r2SCAN+rVV10 predicts that a Cl atom (bonded to B; accepting 2 H bonds from N; one of 3 alike) of intact adsorbed BCl3 on AlN(0001), with NH2 on three in four of the top Al atoms and NH3 on the rest (coverage 1.00 per nm²) (remark: the slab has an unscreened polarization field) has a d(Cl–B) of 1.86 angstrom, a d_min(H···A) for H-bonds accepted from N of 2.26 angstrom and a z − z(top heavy atom of the adsorbate-free surface) of 2.5 angstrom.
HSE06 gives interstitial Os in diamond cubic Si (space group Fd-3m) (charge +1, spin 1/2, about D2d symmetry, nucleus: Si with 4 Si at 2.33 to 2.39 Å and 1 Os at 2.46 Å, 2.46 Å from the atom with the most spin, mean of 4 alike) (remark: sensitive to the k-mesh; the isotropic part lacks core polarization) an eigenvalue of A(²⁹Si) closest to zero of -0.89 MHz, a ²⁹Si principal hyperfine coupling constant (intermediate in magnitude) of -1.11 MHz and a largest-magnitude principal value of the ²⁹Si hyperfine tensor of -31.2 MHz.